When interstitial H in amorphous InGaZnO4 of low density (5.53 g/cm³) (charge +1, as a hydroxyl whose O is bonded to Zn at 1.87 Å, Zn at 1.93 Å, with the next O 1.64 Å from H) is calculated with r²SCAN (remark: a learned potential made the glass; this method's wavenumbers just missed their lab check), the harmonic O-H stretching frequency is 3200 1/cm, the interatomic distance of the O–H bond is 0.989 Å and the H Bader charge is 0.63 e.

We ran rev-vdW-DF2//r2SCAN+rVV10 on the reaction O-H* + Ru(tmm)(CO)3 → O-Ru(CO)3(tmm·H)* (Ru(tmm)(CO)3 = tricarbonyl(trimethylenemethane)ruthenium) at a full inhibitor layer of butyltrihydroxysilane (bound by Si(nBu)(OH)3 → SiC4H11O3* + H*; 2.8 per nm²), less one molecule per cell, on model SiOCH: methylated a-SiO2, 2.8 Si-CH3 nm⁻², 1.4 OH nm⁻² (1.45 nm² supercell) (remark: not checked against measurements; a higher saddle may lie on the way; a surface atom is drawn up, over an unknown barrier; an unconfirmed saddle; one patch of a glass that a learned potential made; the slab may have a lower form) and found that its apparent barrier (transition state vs. separated reactants) is 1.08 eV, its barrier height measured from the adsorbed state is 1.75 eV and its shift of the transition-state energy by the inhibitor, inhibited less uninhibited surface, each at its best site is 0.61 eV.